Crystal; Method; Remark; Result
R-3m Bi2Te3(0001) on R-3m KPrO2(10-14), fit 2; r²SCAN+rVV10; -; "ideal work of separation 0.352 J/m²; shortest nearest-neighbor distance across the interface 3.03 Å; interfacial dipole 0.878 eV"
CsCl-type ErMg(110)/orthorhombic GeS(001) interface; r²SCAN+rVV10; this method failed a lab check: work of separation; ideal work of separation 2.14 J/m²
cubic ZrO₂(111)/orthorhombic SrV₂O₆(001) interface, lattice match 3; r²SCAN+rVV10; -; "ideal work of separation 1.30 J/m²; shortest nearest-neighbor distance across the interface 2.13 Å; interfacial dipole 0.201 eV"
F-43m ScPdSb(100) on P42/mnm TiO2(100), fit 2; r²SCAN+rVV10; -; "ideal work of separation 1.52 J/m²; shortest nearest-neighbor distance across the interface 2.04 Å; interfacial dipole -1.27 eV"
Pnma MgB4(001) on C2/c SrAl4O7(100); r²SCAN+rVV10; -; "ideal work of separation 1.43 J/m²; shortest nearest-neighbor distance across the interface 1.44 Å; interfacial dipole 2.00 eV"
orthorhombic HfTe₅(010)/fcc Cu(100) interface; r²SCAN+rVV10; -; "ideal work of separation 0.965 J/m²; shortest nearest-neighbor distance across the interface 2.42 Å; ΔΦ (HfTe₅ relative to Cu) -0.0929 eV"
P-421m BaSe3(100) on Fm-3m MgS(100), fit 2; r²SCAN+rVV10; -; "ideal work of separation 0.392 J/m²; shortest nearest-neighbor distance across the interface 2.68 Å; interfacial dipole 0.236 eV"
B1 KI(100)/cubic GaAs(100) interface, lattice match 2; r²SCAN+rVV10; -; "ideal work of separation 0.253 J/m²; shortest nearest-neighbor distance across the interface 2.86 Å; interfacial dipole -0.934 eV"
trigonal TiTe₂(0001)/trigonal MgAl₂C₂(0001) interface; r²SCAN+rVV10; this method failed a lab check: work of separation; ideal work of separation 0.517 J/m²
orthorhombic Sb₂S₃(100)/cubic SrTiO₃(110) interface; r²SCAN+rVV10; -; "ideal work of separation 0.568 J/m²; shortest nearest-neighbor distance across the interface 2.83 Å; interfacial dipole -0.221 eV"
cubic CdS(110)/monoclinic As₂Te₃(201) interface; r²SCAN+rVV10; -; "ideal work of separation 0.279 J/m²; shortest nearest-neighbor distance across the interface 2.99 Å; interfacial dipole 0.559 eV"
cubic TmMg(100)/fcc Cu(100) interface; r²SCAN+rVV10; -; "ideal work of separation 2.89 J/m²; shortest nearest-neighbor distance across the interface 2.56 Å; ΔΦ (TmMg relative to Cu) -1.42 eV"
tetragonal Mo₂N(001)/cubic PbSe(100) interface; r²SCAN+rVV10; this method failed a lab check: work of separation; ideal work of separation 1.47 J/m²
P6/mmm ScB2(10-11) on P-3m1 Hf2N2S(0001); r²SCAN+rVV10; this method failed a lab check: work of separation; ideal work of separation 2.02 J/m²
tetragonal BaTiO₃(110)/ferroelectric orthorhombic HfO₂(110) interface; r²SCAN+rVV10; -; "ideal work of separation 1.90 J/m²; shortest nearest-neighbor distance across the interface 1.83 Å; interfacial dipole -0.0850 eV"
tetragonal KN₃(100)/cubic Ge(111) interface; r²SCAN+rVV10; -; "ideal work of separation 0.507 J/m²; shortest nearest-neighbor distance across the interface 2.17 Å; interfacial dipole -2.15 eV"
P42/mcm AgTaF6(001) on R-3c Al2O3(01-12); r²SCAN+rVV10; -; "ideal work of separation 1.04 J/m²; shortest nearest-neighbor distance across the interface 1.99 Å; interfacial dipole -1.43 eV"
cubic CoAl(111)/fcc Cu(111) interface, lattice match 3; r²SCAN+rVV10; -; "ideal work of separation 3.58 J/m²; shortest nearest-neighbor distance across the interface 2.29 Å; ΔΦ (CoAl relative to Cu) -0.456 eV"
orthorhombic MoO₃(100)/hexagonal LaSeF(101̄0) interface; r²SCAN+rVV10; -; "ideal work of separation 0.407 J/m²; shortest nearest-neighbor distance across the interface 2.49 Å; interfacial dipole 1.65 eV"
interface between Rh(001) and brookite-type TiO₂(001); r²SCAN+rVV10; this method failed a lab check: a work of adhesion's change between two substrates; "ideal work of separation 1.68 J/m²; work of adhesion W_ad (at most 2γ_metal) 1.68 J/m²; Young contact angle θ_Y 117 deg"
face-centered cubic Pt(110)/trigonal CaZn₂P₂(0001) interface; r²SCAN+rVV10; this method failed a lab check: work of separation; ideal work of separation 2.74 J/m²
cubic NiAl(110)/oP₁₀-CrB₄(100) interface, lattice match 4; r²SCAN+rVV10; -; "ideal work of separation 3.73 J/m²; shortest nearest-neighbor distance across the interface 1.98 Å; ΔΦ (NiAl relative to CrB₄) 0.463 eV"
tetragonal TaMoN(001)/orthorhombic TiP₂S₆(110) interface; r²SCAN+rVV10; this method failed a lab check: work of separation; ideal work of separation 0.998 J/m²
fluorite-type DyH₂(110)/monoclinic InGa₃N₄(010) [wurtzite (11-20)] interface; r²SCAN+rVV10; this method failed a lab check: work of separation; ideal work of separation 1.85 J/m²